- N migration along the Σ5 (210)[001] symmetric tilt grain boundary in fcc Au: RPBE (remark: the same calculation in r2SCAN missed its lab check) migration barrier of the interstitial N (along [001]) 0.52 eV
- a free-standing (110) film of 6 cation layers cut from tetragonal (P42/nmc) HfO2, indexed on a 3.6 × 3.6 × 5.2 Å cell, with 1 × (O replaced by NH) on each face per 26 Å² cell: r²SCAN on r²SCAN+rVV10 geometries (remark: not checked against measurements; the film left that phase as it relaxed, and what it became depends on the search; the bare film was held to its symmetry) energy change from the bare film (per O replaced by NH, taking up NH3 and giving off H2O, negative if favorable) -0.166 eV
- amorphous In-Ga-Zn oxide (In:Ga:Zn = 1:3:6), In atom (neighbours O at 2.12, 2.14, 2.18 and 2.20 Å; H at 1.84 Å; nearest metal Zn at 3.24 Å; 1.84 Å from the defect) at an O vacancy holding two H (charge 0; as two H on metals; the missing O was bonded to 3 In and 1 Zn; nearest metals Zn at 2.3 Å, In at 2.3 Å, In at 2.4 Å, In at 2.5 Å and In at 3.0 Å): r2SCAN meta-GGA (remark: not checked against measurements; a learned potential made the glass; with the core hole its sign may differ) initial-state In 1s binding-energy shift (relative to its element's mean in the defect-free film) 0.57 eV, initial-state In 1s binding-energy shift (relative to the same atom without the defect) 0.29 eV
- third intermediate in breaking the Si-O bond of the SiO$_{2}$ model cluster Si(OSiH$_{3}$)$_{2}$(OCH$_{3}$)-OSiH$_{3}$ with H$_{3}$PO$_{4}$ in water, 3 further explicit waters, etchant at 1 mol/L, associative path; at this point: adduct: B3LYP-D4/C-PCM Si-O distance (bond to the leaving group) 1.994 Å